Ta2AlC (P63/mmc), B migration by the interstitial mechanism, at rest B takes a site of C and pushes that atom out; RPBE on rescaled r2SCAN geometries (remark: not checked against measurements; the lowest interstitial has a host atom off its site, which may take a high barrier to reach; in the undisturbed crystal it would dissolve less, bind to vacancies more strongly and perhaps move faster; reaching this path from the most stable site may cost more); activation barrier for 3D migration neglecting zero-point vibrational energy 4.20 eV; ZPE-corrected 3D migration barrier (ZPE from r2SCAN) 4.17 eV
m-HfO2, Zr_Hf–Sn_Hf, charge -1, spin 1/2, about C1 symmetry, nucleus: O with 2 Hf at 2.01 to 2.10 Å and 1 Sn at 2.07 Å, 2.07 Å from the atom with the most spin; r2SCAN on HSE06 geometries (remark: this charge is never the stable one); ¹⁷O quadrupolar coupling constant CQ -1.95 MHz; atomic spin population (Voronoi partitioning) 0.060 electrons
hydroxylated alpha-Al2O3 (0001) carrying 15.3 × 10¹⁴ bridging OH/cm², band of the O-H stretch of hydrogen-bonded OH bonded to two Al and Ru (one mode per cell) at the reacting site after the step Ru(chd)(CO)3 → Ru(chd)(CO)2* + CO (chd = 1,3-cyclohexadiene), 1.4 nm² cell; r2SCAN+rVV10 (remark: such values missed their lab check in r2SCAN+rVV10; the product may have lower forms; rough for a hydrogen-bonded group); anharmonic wavenumber ν̃_anh (Morse approximation) 3251 cm-1
p(2×2)-O/Pt(111) (0.25 ML, fcc hollow), Ru atom (in C8H10O2Ru; bonded to 6 C, and to O of the surface) of the adsorbed product of the step Ru(dmbd)(CO)3 → Ru(dmbd)(CO)2* + CO* (dmbd = 2,3-dimethylbutadiene), coverage 0.94 per nm²; PBEsol ΔSCF on r2SCAN+rVV10 geometries (remark: not checked against measurements; the program warned about the relaxation's electronic state; the product may have lower forms; less sure for a transition metal in a compound); core-level Ru 3d5/2 binding-energy shift (relative to Ru bonded to 7 C in gaseous Ru(dmbd)(CO)3, after adding the adsorbate-free surface's work function) -0.93 eV
hydroxylated (101) surface of α-cristobalite SiO2, 4.9 OH nm⁻², all single silanols, reaction O-Ni(acac)* + H2O → O-Ni(OH)* + Hacac (co-reactant's ligand exchange; following O-H* + Ni(acac)2 → O-Ni(acac)* + Hacac; the grafted Ni is bonded to one O and one OH of the surface), 1.63 nm² cell; HSE06-D3(BJ)//r2SCAN+rVV10 (remark: not checked against measurements); ΔE_ads before reaction (negative if bound) -0.79 eV; ΔE_rxn from the separated reactants to the separated products 1.60 eV; reaction energy ΔE, separated reactants → separated products, at the most favorable site found 1.09 eV; E(adsorbed products) − E(separated reactants), before desorption 0.67 eV; energy of desorption of the gaseous product 0.93 eV
rhombohedral BaTiO3 (R3m), Be on Ti's site; r2SCAN with HSE06 band edges (remark: the host's gap is unsure; the carriers probably lie mostly on the host's atoms); charge-state transition level (+/2+) referenced to the VBM 0.93 eV; charge-state transition level (+/2+) under the CBM 3.03 eV
a-Si3N4 with 4.3 NH2/nm² and 4.3 NH/nm², C atom (in a molecule with no bond to the surface; bonded to 3 H and N; one of 2 alike) of intact adsorbed SiMe3(NMe2), coverage 0.86 per nm²; HSE06 ΔSCF on r2SCAN+rVV10 geometries (remark: not checked against measurements; one small patch, and a learned potential made the glass; the surface is metastable, as it has a lower form); C 1s core-level shift relative to C bonded to 3 H and one N in gas-phase SiMe3(NMe2) -0.93 eV
rs-ZnO with 16.7 cation% Li and 16.7 cation% In, stress-free, one quasi-random Zn32Li8In8O48 cell; r2SCAN+rVV10 (remark: the same calculation in HSE06 missed its lab check); calculated electronic band gap (counting any defect levels) 1.59 eV
2H-MoTe2 (P6_3/mmc, #194), Bi_Mo defect, with the pure elements as reservoirs; rev-vdW-DF2 with HSE06 band edges (remark: not checked against measurements); E_form (EF at midgap) 3.40 eV; lowest-formation-energy charge state at midgap -1 e
Ga diffusion along the Σ11 (113)[1-10] symmetric tilt grain boundary in fcc Ir; RPBE (remark: the same calculation in r2SCAN missed its lab check); migration barrier of the Ga_Ir–V_Ir complex in the [1-10] direction 1.39 eV; migration barrier of the Ga_Ir–V_Ir complex in the [33-2] direction 2.45 eV
H_i near the h-BN/1L-WSe2 interface, 3.3 Å into the h-BN from interface 2, bonded to 1 N at charge +1, bonded to 2 B at charge -1; HSE06+D3(BJ) (remark: one site in one model; includes a wider rearrangement of the stack; not converged with the cell's size; this method missed its lab check); (+1/-1) charge transition level above the VBM of monolayer WSe2 1.41 eV; thermodynamic (+1/-1) charge-state transition level below the CB minimum of single-layer WSe2 0.34 eV; transition level above valence band of h-BN (+1/-1) 2.92 eV; transition level below conduction band of h-BN (+1/-1) 2.61 eV
a single Mg adatom on Si(111), with one Cl on each top Si atom; r2SCAN+rVV10; distance to the closest Cl atom at the transition state for the easiest surface hop 2.31 Å; adatom height at the transition state of the easiest hop, relative to the clean surface's outermost atom -0.23 Å; magnitude of the adatom's Hirshfeld magnetic moment (spin only) at the easiest hop's transition state 0.00 μ_B
MoCl5 adsorbate on the (010) face of fluorinated β-Ga2O3, 2.9 terminal F/nm² and 8.7 bridging F/nm², coverage 0.73 per nm², intact; ωB97M-V//r2SCAN+rVV10 (remark: not checked against measurements; the surface is metastable, as it has a lower form; at best metastable, as a reacted form is lower in r2SCAN+rVV10); Ead (negative values indicate attraction to the surface) -1.88 eV
baddeleyite (ZrO2), Nb_Zr–La_Zr, charge +1, spin 1/2, about C1 symmetry, nucleus: Zr with 7 O at 2.03 to 2.26 Å, 2.26 Å from the atom with the most spin; HSE06 (remark: a lower, rearranged state exists); quadrupole interaction constant eQV_zz/h for zirconium-91 -26.1 MHz; ηQ 0.31; atomic spin population (Voronoi partitioning) -0.005 electrons; Ns↑ − Ns↓ in the atom's PAW sphere -0.001 electrons; d contribution to the site's PAW-sphere spin magnetisation -0.003 electrons
gas-phase dissociative electron attachment e⁻ + YPhCl2 → YCl2⁻ + Ph; B2GP-PLYP-D3(BJ)//ωB97X-D3(BJ) (remark: not checked against measurements); thermochemical threshold Eth(0 K) 1.94 eV
reaction H2O* + O* → 2 OH* on Al/Rh-terminated RhAl(110) precovered with 6.9 Al(CH3) per nm², 1.01 nm² cell; harmonic transition-state theory on optB88-vdW//rev-vdW-DF2 (remark: the same calculation in rev-vdW-DF2 missed its lab check on clean surfaces' barriers; the surface itself rearranges; the layer rearranges into a higher form than its reference, and a lower one may exist; an adsorbed state may be short-lived); log10 of the backward rate constant in site⁻¹ s⁻¹ at 300 °C and unit coverages 1.4
bare Ru(0001) surface, band of the Si-Cl stretch of Cl bonded to Si (mixed with the symmetric Ru-Si stretch of Si bonded to Cl and three Ru; one mode per cell) at the reacting site before the step SiH2Cl* → SiH2* + Cl* (earlier: SiH2Cl2 dissociates at its bond to Cl), 1.0 nm² cell; PBEsol (remark: not checked against measurements; two H had left the Si atom beforehand, which the equation doesn't show); integrated IR absorption intensity per cell, polarised along the surface normal 76 km/mol
interstitial O near the interface of Hf0.5Zr0.5O2/SiO2 on Si(001), 1.5 Å into the amorphous SiO2 from interface 3, the second interface of SiO2 with Hf0.5Zr0.5O2, bonded to 1 O + 1 Si at charge 0, bonded to 2 Si at charge -2, Fermi level at the VBM of Si, against O2 molecules; r2SCAN (remark: one site in one model; not checked against measurements); defect formation energy in charge state 0 0.91 eV
a single Mo adatom on Al(111) with W in a quarter of its top layer; transition-state theory on r2SCAN+rVV10 (remark: not checked against measurements; a lower route may have been missed; the adatom is partly embedded, or the surface buckles under it; the added element's arrangement is assumed); adatom hop rate per path along the easy diffusion direction at 25 °C 1.8e-16 s⁻¹; adatom hop rate per path along the easy diffusion direction at 100 °C 1.1e-10 s⁻¹; adatom hop rate per path along the easy diffusion direction at 250 °C 0.00041 s⁻¹; adatom hop rate per path along the easy diffusion direction at 400 °C 1.9 s⁻¹
cubic TaC (Fm-3m, #225), Y diffusing by the vacancy mechanism, on Ta's site, paired with a vacancy of Ta; r2SCAN (remark: this method missed its lab check); extrinsic diffusion activation energy (fixed vacancy concentration) 5.37 eV
sphalerite (ZnS), V_Zn–Ag_Zn, in its lowest form at each charge; HSE06 (remark: the pair may not be bound; not checked against measurements); defect level E(-2/-3) − Ev, hydrostatic strain with ΔV/V₀ = -1.5% 1.904 eV; defect level E(-2/-3) − Ev, hydrostatic strain with ΔV/V₀ = +1.5% 1.884 eV; ε(-2/-3) − E_VBM at -2% (001) biaxial strain, lowest-energy orientation 1.892 eV; ε(-2/-3) − E_VBM at +2% (001) biaxial strain, lowest-energy orientation 1.803 eV; defect level E(-2/-3) − Ev in the most stable orientation, uniaxially stressed along [110] to -1% strain 1.885 eV; defect level E(-2/-3) − Ev in the most stable orientation, uniaxially stressed along [110] to +1% strain 1.871 eV
gaseous BMe2(SiCl3), name: dimethyl(trichlorosilyl)borane; binary-encounter-Bethe (BEB) theory on G0W0 levels//ωB97X-D3(BJ) (remark: not checked against measurements); total electron-impact ionization cross section Q_ion(100 eV) 20.4 Å²; total electron-impact ionization cross section Q_ion(200 eV) 15.7 Å²; total electron-impact ionization cross section Q_ion(500 eV) 8.94 Å²; total electron-impact ionization cross section Q_ion(1000 eV) 5.35 Å²
CHCHC adsorbed on Ru/Si-terminated CsCl-type RuSi(110) precovered with 14.4 Si per nm², 0.97 nm² cell; rev-vdW-DF2; minimum adsorbate–surface C–Si distance 1.85 Å; maximum C–C bond distance in the adsorbate 1.49 Å; C-H bond length of the adsorbed species 1.10 Å
amorphous phase of ZrSiO4, reaction Si-O + NH3 → Si-NH2 + H-O of one molecule with one Si-O bond, at one 1.68 Å bond picked as typical, with the attacked Si bonded to 4 O, and the leaving O to 2 Si and 1 Zr at angles of 87° and 123° to the bond; transition-state theory on r2SCAN+rVV10 (remark: not checked against measurements; a learned potential made the glass; other bonds change too; the highest of 3 saddles; includes the molecule's move from another atom, where it may react more easily; rough, as the saddle's unstable mode wasn't resolved; a higher saddle may lie on the way; no tunnelling or back reaction); log10 of the attempt frequency in s⁻¹ at 25 °C, including the zero-point energy factor 12.9; log10 of the attempt frequency in s⁻¹ at 400 °C, including the zero-point energy factor 12.7; log10 of the attempt frequency in s⁻¹ at 900 °C, including the zero-point energy factor 12.7